According to one-shot HSE06 on r2SCAN+rVV10 orbitals and geometries, a free-standing (100) film of 8 cation layers cut from polar orthorhombic (Pca21) HfO2 (polar axis c, with 2 × (O replaced by 2 F) on each face per 25 Å² cell) (remark: not checked against measurements) has a γ_surf (mean of both faces, relative to the crystal and free HF and H2O at 0 K) of -1.1 J/m², an energy with respect to the bulk monoclinic (P21/c) phase and isolated HF and H2O molecules at 0 K of -140.4 meV per cation, a bulk energy of the parent phase with respect to monoclinic P21/c bulk of 71.9 meV per cation, a reaction energy relative to the bare film per O replaced by 2 F, consuming HF and releasing H2O (negative if favorable) of -2.063 eV and a ΔIP vs. bare film (bulk VBM reference, mean of both surfaces) of 1.43 eV.
At the r2SCAN on r2SCAN+rVV10 geometries level, a free-standing ZrO2 slab (parent phase: tetragonal P42/nmc, orientation: (101), cation layers: 5) (indexed on a 3.6 × 3.6 × 5.2 Å cell, with 1 HF taken up on each face per 45 Å² cell) (remark: not checked against measurements) shows a γ_surf (mean of both faces, relative to the crystal and free HF at 0 K) of 0.4 J/m², an energy above the monoclinic bulk (space group P21/c), with HF referenced to the free molecule at 0 K of 204.5 meV per cation, a bulk energy of the parent phase with respect to monoclinic P21/c bulk of 79.8 meV per cation and a ΔE per adsorbed HF with respect to the clean film (negative when adsorption is favored) of -2.268 eV.
According to LDA on r2SCAN+rVV10 geometries, a free-standing Hf0.5Zr0.5O2 slab (parent phase: tetragonal P42/nmc, orientation: (110), cation layers: 6) (indexed on a 3.6 × 3.6 × 5.2 Å cell, Hf and Zr in alternate planes, 1×2 cell, bare, held to its symmetry) (remark: not checked against measurements; keeps its phase only while its symmetry is held) has a γ_surf (mean of both faces) of 2.0 J/m², an energy measured from that of the bulk P21/c monoclinic structure of 634.1 meV per cation and a magnitude of the vacuum potential step across the slab of 0.00 eV.
According to LDA on r2SCAN+rVV10 geometries, a substrate-free (010) film of beta-Ga2O3 (C2/m) made up of 10 cationic layers (indexed on a 12.2 × 3.0 × 5.8 Å cell, bare) (remark: not checked against measurements) has a γ_surf (mean of both faces) of 1.6 J/m², an energy relative to the bulk β (C2/m) phase of 349.1 meV per cation and a magnitude of the vacuum potential step across the slab of 0.00 eV.
At the one-shot HSE06 on r2SCAN+rVV10 orbitals and geometries level, a freestanding (100)-oriented film of θ-phase Al2O3 (C2/m, 6 cation layers thick) (indexed on a 11.8 × 2.9 × 5.6 Å cell, 2×1 cell, with 2 × (O replaced by NH) on each face per 33 Å² cell) (remark: not checked against measurements) shows a γ_surf (mean of both faces, relative to the crystal and free NH3 and H2O at 0 K) of 1.7 J/m², an energy relative to the bulk α (corundum, R-3c) phase and free NH3 and H2O at 0 K of 332.4 meV per cation, an energy of the crystal that it was cut from relative to the bulk α (corundum, R-3c) phase of 45.1 meV per cation and a substitution energy relative to the clean slab, per O replaced by NH, with NH3 as reactant and H2O as by-product (negative if exothermic) of 1.036 eV.
At the r2SCAN on r2SCAN+rVV10 geometries level, free-standing SnO2 in the rutile structure (P42/mnm, (110) slab, thickness = 4 cation layers) (2×1 cell, with 2 × (O replaced by 2 F) on each face per 43 Å² cell) (remark: not checked against measurements) shows a γ_surf (mean of both faces, relative to the crystal and free HF and H2O at 0 K) of -0.1 J/m², an energy relative to the bulk rutile (P42/mnm) phase and free HF and H2O at 0 K of -32.1 meV per cation, a reaction energy relative to the bare film per O replaced by 2 F, consuming HF and releasing H2O (negative if favorable) of -1.877 eV and a magnitude of the vacuum potential step across the slab of 0.00 eV.
According to r2SCAN+rVV10//rev-vdW-DF2, the (10-11) surface of NbSi2 in P6422 (outer planes as cut: NbSi/Si/Si2/Si at depths of 0.0/0.5/1.2/1.8 Å) (remark: not checked against measurements) has a γ_surf (at mid-range chemical potentials) of 2.6 J/m².
At the one-shot HSE06 on r2SCAN+rVV10 orbitals and geometries level, the 6-cation-layer brookite TiO2(100) slab in vacuum (indexed on a 9.2 × 5.4 × 5.1 Å cell, with 3 HF taken up on each face per 28 Å² cell) (remark: not checked against measurements) shows a γ_surf (mean of both faces, relative to the crystal and free HF at 0 K) of -1.0 J/m² and a ΔE per adsorbed HF with respect to the clean film (negative when adsorption is favored) of -1.158 eV.